First-principles data

Formula  Case  Functional  Remark  Result
Ga₀.₇₅Sc₀.₂₅N (wurtzite), Gd content 2.08% of cation sites  0 GPa, Ga₃₅Sc₁₂GdN₄₈ quasirandom supercell, single configuration  r2SCAN+rVV10  -  volume per cation site 24.25 Å³; c/a ratio 1.587; mean internal parameter u 0.3841
polar orthorhombic (Pca21) ZrO₂ with Dy on 6.25% of the cation sites and compensating vacancies on 1.56% of the O sites  cell relaxed to zero stress, single Zr₃₀Dy₂O₆₃ SQS, all units switched together through Pbcm, oxygen penetrating the cation planes  r2SCAN+rVV10  4f levels left out  volume per cation site (at the transition state) 33.48 Å³; calculated band gap (at the transition state) 3.61 eV
ZnO (wurtzite), Cd content 50% of cation sites  0 GPa, Zn₂₄Cd₂₄O₄₈ quasirandom supercell, single configuration  r2SCAN+rVV10  -  volume per cation site 27.35 Å³; c/a ratio 1.581; mean internal parameter u 0.3860
(Ca, Si)-codoped w-AlN with Ca on 16.7% and Si on 16.7% of cation sites  zero external stress, single Al₃₂Ca₈Si₈N₄₈ SQS cell, concerted ferroelectric switching via layered hexagonal geometry  r2SCAN+rVV10  -  volume per cation site (at the transition state) 21.06 Å³; c/a ratio (at the transition state) 1.276; calculated band gap (at the transition state) 2.63 eV